First-principles data

According to DFT (r2SCAN), Ca2CuSi2 in C2/m has a partial DOS of Ca 3d states at EF per eV and Ca atom of 0.23, a partial DOS of Cu 3d states at EF per eV and Cu atom of 0.12 and a partial DOS of Si 3p states at EF per eV and Si atom of 0.40.

According to r2SCAN+rVV10, Tl5AsTe in P21/m has a partial DOS of Tl 6s states at EF per eV and Tl atom of 0.027, a partial DOS of Tl 6p states at EF per eV and Tl atom of 0.10, a partial DOS of As 4s states at EF per eV and As atom of 0.021, a partial DOS of As 4p states at EF per eV and As atom of 0.37, a partial DOS of Te 5s states at EF per eV and Te atom of 0.016 and a partial DOS of Te 5p states at EF per eV and Te atom of 0.086.

According to DFT (r2SCAN), Sr2NiCu3As4 in P-4m2 has a partial DOS of Sr 4d states at EF per eV and Sr atom of 0.24, a partial DOS of Ni 3d states at EF per eV and Ni atom of 1.19, a partial DOS of Cu 3d states at EF per eV and Cu atom of 0.18, a partial DOS of As 4s states at EF per eV and As atom of 0.036 and a partial DOS of As 4p states at EF per eV and As atom of 0.50.

At the DFT (r2SCAN) level, ScMg2HfPd4 in R-3m shows a partial DOS of Sc 3d states at EF per eV and Sc atom of 0.87, a partial DOS of Hf 5d states at EF per eV and Hf atom of 1.22 and a partial DOS of Pd 4d states at EF per eV and Pd atom of 0.21.

According to DFT (r2SCAN), La2Pt4GaSn3 in P-4m2 has a partial DOS of Sn 5p states at EF per eV and Sn atom of 0.41.

According to DFT (r2SCAN), MgZnAl4 in Cmc21 has a partial DOS of Zn 3d states at EF per eV and Zn atom of 0.014 and a partial DOS of Al 3p states at EF per eV and Al atom of 0.30.

According to DFT (r2SCAN), Ti2CoPd in P4/mmm has a partial DOS of Ti 3d states at EF per eV and Ti atom of 1.36, a partial DOS of Co 3d states at EF per eV and Co atom of 0.29 and a partial DOS of Pd 4d states at EF per eV and Pd atom of 0.32.

At the DFT (r2SCAN) level, Mg8Pt2Zn in Immm shows a partial DOS of Pt 5d states at EF per eV and Pt atom of 0.12 and a partial DOS of Zn 3d states at EF per eV and Zn atom of 0.005.